Computed values

Nb3W4Mo (No. 99), (110) slab, 9.0-Å-thick slab by r²SCAN → average nearest-neighbour interatomic distance 2.697 Å, film thickness t from the outermost nuclear positions 6.911 Å, minimum nearest-neighbour distance 2.633 Å
MgRh4Se8 (No. 216), (001) slab, 15.6-Å-thick slab by r²SCAN → average nearest-neighbour interatomic distance 2.457 Å, film thickness t from the outermost nuclear positions 13.55 Å, minimum nearest-neighbour distance 2.332 Å
L12 Fe3Ge, (311) slab, 6.5-Å-thick slab by GGA-PBEsol → average nearest-neighbour interatomic distance 2.428 Å, film thickness t from the outermost nuclear positions 5.388 Å, minimum nearest-neighbour distance 2.405 Å
Sc3As2S (No. 164), (10-10) slab, 9.8-Å-thick slab by r²SCAN → average nearest-neighbour interatomic distance 2.584 Å, film thickness t from the outermost nuclear positions 8.908 Å, minimum nearest-neighbour distance 2.496 Å
WMo2S6 (Cm), sheet, 1 layer by r2SCAN+D3(BJ) → average nearest-neighbour interatomic distance 2.401 Å, separation of the outermost nuclei along the surface normal 3.112 Å, unit-cell edge length a 5.495 Å
YZrP2 (No. 166), (10-10) slab, 6.6-Å-thick slab by r²SCAN → average nearest-neighbour interatomic distance 2.554 Å, film thickness t from the outermost nuclear positions 5.800 Å, minimum nearest-neighbour distance 2.447 Å
KLi2AcBi2 (No. 164), (11-20) slab, 7.3-Å-thick slab by HSE → average nearest-neighbour interatomic distance 3.007 Å, film thickness t from the outermost nuclear positions 6.196 Å, minimum nearest-neighbour distance 2.698 Å
MnP-type zirconium monotelluride, (110) slab, 10.0-Å-thick slab by r²SCAN → average nearest-neighbour interatomic distance 2.849 Å, film thickness t from the outermost nuclear positions 10.22 Å, minimum nearest-neighbour distance 2.770 Å
TaCo2Ni, (0001) film, thickness ≈ 12 Å, indices referred to the ordered cell, Ru substituted for the outermost Co by GGA-PBEsol → average nearest-neighbour interatomic distance 2.502 Å, separation of the outermost nuclei along the surface normal 10.54 Å, distance from a substituted site to the nearest host atom in the film 2.557 Å
RbSmC2O6 (C2/c), (001) surface, 10.0 Å film by GGA-PBEsol → average nearest-neighbour interatomic distance 1.545 Å, film thickness t from the outermost nuclear positions 8.597 Å, minimum nearest-neighbour distance 1.270 Å
VMnAl2, (110) film, about 12 Å thick, with silicon in place of the outermost aluminum by GGA-PBEsol (remark: doubtful) → average nearest-neighbour interatomic distance 2.453 Å, separation of the outermost nuclei along the surface normal 10.78 Å, distance from a substituted site to the nearest host atom in the film 2.527 Å
ZrCuGaSe3 (No. 63), (110) slab, 10.8-Å-thick slab by r²SCAN → average nearest-neighbour interatomic distance 2.488 Å, film thickness t from the outermost nuclear positions 10.06 Å, minimum nearest-neighbour distance 2.320 Å
theta-alumina, (001) slab, 10.9-Å-thick slab by r²SCAN → average nearest-neighbour interatomic distance 1.760 Å, film thickness t from the outermost nuclear positions 9.851 Å, minimum nearest-neighbour distance 1.701 Å
In2GaAs3 (No. 36), (100) slab, 4.1-Å-thick slab by HSE → average nearest-neighbour interatomic distance 2.495 Å, film thickness t from the outermost nuclear positions 3.364 Å, minimum nearest-neighbour distance 2.403 Å
Rh5In6 (No. 71), (001) slab, 20.3-Å-thick slab by r²SCAN → average nearest-neighbour interatomic distance 2.721 Å, film thickness t from the outermost nuclear positions 18.52 Å, minimum nearest-neighbour distance 2.643 Å
PbSnSSe (Cm), (010) surface, 8.5 Å film by HSE → average nearest-neighbour interatomic distance 2.670 Å, film thickness t from the outermost nuclear positions 6.752 Å, minimum nearest-neighbour distance 2.488 Å
BaCo2N2 (No. 140), (101) slab, 7.5-Å-thick slab by r²SCAN → average nearest-neighbour interatomic distance 1.983 Å, film thickness t from the outermost nuclear positions 5.790 Å, minimum nearest-neighbour distance 1.665 Å
RbMgBi (No. 129), (100) slab, 9.9-Å-thick slab by HSE → average nearest-neighbour interatomic distance 3.163 Å, film thickness t from the outermost nuclear positions 7.828 Å, minimum nearest-neighbour distance 2.850 Å
BaRuZnP (No. 129), (100) slab, 4.0-Å-thick slab by r²SCAN → average nearest-neighbour interatomic distance 2.550 Å, film thickness t from the outermost nuclear positions 2.252 Å, minimum nearest-neighbour distance 2.239 Å
MgCdZnSe3 (No. 156), (11-20) slab, 10.4-Å-thick slab by HSE → average nearest-neighbour interatomic distance 2.498 Å, film thickness t from the outermost nuclear positions 8.996 Å, minimum nearest-neighbour distance 2.396 Å
MnTa2S6 (No. 12), sheet, 1-layer by rVV10 → average nearest-neighbour interatomic distance 2.398 Å, separation of the outermost nuclei along the surface normal 3.068 Å, unit-cell edge length a 3.406 Å, unit-cell edge length b 17.33 Å
Sc4Pt2AgZn (No. 166), (11-20) slab, 7.0-Å-thick slab by r²SCAN → average nearest-neighbour interatomic distance 2.778 Å, film thickness t from the outermost nuclear positions 4.808 Å, minimum nearest-neighbour distance 2.640 Å
PrAu2In (Fm-3m), (110) surface, 5.0 Å film by GGA-PBEsol → average nearest-neighbour interatomic distance 2.925 Å, film thickness t from the outermost nuclear positions 2.565 Å, minimum nearest-neighbour distance 2.921 Å
Cd2Hg2ZnS5 (No. 119), (100) slab, 6.1-Å-thick slab by HSE → average nearest-neighbour interatomic distance 2.443 Å, film thickness t from the outermost nuclear positions 4.458 Å, minimum nearest-neighbour distance 2.317 Å
indium monoselenide, (001) film, about 9 Å thick, with lead in place of the outermost indium by GGA-PBEsol → average nearest-neighbour interatomic distance 2.840 Å, separation of the outermost nuclei along the surface normal 6.047 Å, distance from a substituted site to the nearest host atom in the film 2.916 Å
TaRu2In (No. 123), (110) slab, 9.0-Å-thick slab by r²SCAN → average nearest-neighbour interatomic distance 2.638 Å, film thickness t from the outermost nuclear positions 7.398 Å, minimum nearest-neighbour distance 2.560 Å
Ba2IrPdIn4 (Amm2), (010) surface, 11.3 Å film by r²SCAN → average nearest-neighbour interatomic distance 2.844 Å, film thickness t from the outermost nuclear positions 9.259 Å, minimum nearest-neighbour distance 2.694 Å
Ag2In3 (No. 127), (100) slab, 7.5-Å-thick slab by r²SCAN → average nearest-neighbour interatomic distance 2.865 Å, film thickness t from the outermost nuclear positions 5.688 Å, minimum nearest-neighbour distance 2.774 Å
Rh2NiGe (No. 225), (110) slab, 8.3-Å-thick slab by r²SCAN → average nearest-neighbour interatomic distance 2.518 Å, film thickness t from the outermost nuclear positions 6.505 Å, minimum nearest-neighbour distance 2.471 Å
SnGeS2Se2 (No. 8), sheet, 2L by HSE06+D3 → average nearest-neighbour interatomic distance 2.493 Å, separation of the outermost nuclei along the surface normal 9.159 Å, mean layer spacing 6.197 Å
CaIrO3-type magnesium metasilicate, (110) slab, 5.2-Å-thick slab by HSE → average nearest-neighbour interatomic distance 1.750 Å, film thickness t from the outermost nuclear positions 4.282 Å, minimum nearest-neighbour distance 1.644 Å
CdHgSSe (P3m1), (11-20) surface, 6.3 Å film by GGA-PBEsol → average nearest-neighbour interatomic distance 2.503 Å, film thickness t from the outermost nuclear positions 4.703 Å, minimum nearest-neighbour distance 2.439 Å